Simulation summary

compound & space group & case & theory & remark & result \\
\hline
monoclinic zirconia & P21/c, No. 14 & gallium dopant on a zirconium site (GaZr), BTE-RTA, T = 300 K, q = -1, n_def = 1e20 cm⁻³, carrier-phonon scattering not included & PBEsol (partly with r²SCAN force constants) + T-matrix and Boltzmann transport & the same calculation in r2SCAN missed its lab check on dopants that give free carriers; the defect's scattering is probably a little low; the host's anharmonic force constants fit less well than usual & phonon frequency at 50% cumulative lattice thermal conductivity 2.7 THz; phonon mean free path (MFP) at which cumulative κ reaches 50% of the total 23 nm \\
isolated slab with 8 metal-atom layers built from bulk P42/nmc HfO2 in the (112) orientation & - & H2O adsorbed on both surfaces at 3 per 36 Å² each, indexed to lattice parameters 3.6, 3.6 and 5.2 Å & LDA on r²SCAN+rVV10 geometries & the same calculation in r2SCAN+rVV10 missed its lab check; it may have no barrier to the lower form; only metastable & specific surface energy (mean of both faces, relative to the crystal and free H2O at 0 K) -0.40 J/m²; ΔE_ads per H2O vs. the bare slab (exothermic if negative) -1.753 eV \\
(101) surface of α-cristobalite SiO2 with a single-silanol density of 4.9 nm⁻² & - & C atom (in C6H17HfN2O2; bonded to 3 H and C; one of 2 alike) of the adsorbed product of the step O-Hf(NEtMe)3* + H2O2 → O-Hf(NEtMe)2(OOH)* + HNEtMe (earlier: Hf(NEtMe)4 binds at O-H and loses NEtMe as HNEtMe), adsorption density 0.61 nm⁻² & PBEsol ΔSCF on r²SCAN+rVV10 geometries & its lab check passed, but had no case like this; the product may have lower forms & C 1s core-level binding energy (CLBE, from the surface's pre-adsorption vacuum level, aligned to one measured peak) 289.73 eV \\
the reaction NiO(acac)* → Ni(acac)* + O* on Ni(111) & - & acac: acetylacetonate & rev-vdW-DF2 & - & transition-state Ni–O bond length for the bond being broken 2.54 Å; magnitude of the imaginary frequency at the transition state in the rigid-slab approximation 49 cm^-1; net Bader charge of the adsorbate at the transition state -0.77 e; ZPVE correction to the forward barrier height 0.01 eV \\
amorphous In-Ga-Zn oxide (In:Ga:Zn = 2:1:1) & - & In atom (bonded to 5 O; 2.64 Å from the defect) at an O vacancy (charge +2; the missing O was bonded to 4 In; nearest metals In at 2.1 Å, In at 2.2 Å, In at 2.6 Å, In at 2.9 Å and In at 3.5 Å) & r²SCAN & not checked against measurements; a learned potential made the glass; without the cell's charged background, about 0.2 eV higher per unit of positive charge; with the core hole its sign may differ & initial-state chemical shift of the In 1s binding energy from its mean in the defect-free film 0.10 eV; initial-state ΔBE(In 1s) vs. the same atom without the defect -0.12 eV \\
prereaction complex for the addition WO2Cl2(g) + BH3(g) → WH(O)(BH2O)Cl2(g) & - & multiplicity: singlet & PBE0-D3(BJ)//ωB97X-D3(BJ) & not checked against measurements & enthalpy minus the summed enthalpies of the isolated reactants, all at 298 K -42.7 kJ mol⁻¹ \\
bond scission of adsorbed O3 that gives O2* and O* on iridium (111) & - & - & rev-vdW-DF2 & not checked against measurements & ΔrE for separately adsorbed species -2.21 eV \\
monoclinic IGZO & P2/m, No. 10 & vacancy–vacancy defect pair (VO–VIn), in the cation-ordered cell, at the In site with 6 O nearest neighbours (average bond 2.19 Å) and the O site with 3 In and 1 Zn nearest neighbours (average bond 2.12 Å), spin moment 2 μB for charge +1 and 1 μB for charge 0 & HISS + one-dimensional multiphonon theory with HSE06 coupling & one charge is never the lowest (negative U); such values missed their lab check badly, and real capture can be far faster & direct multiphonon hole capture cross-section at 300 K, charge state 0 8.6e-16 cm² \\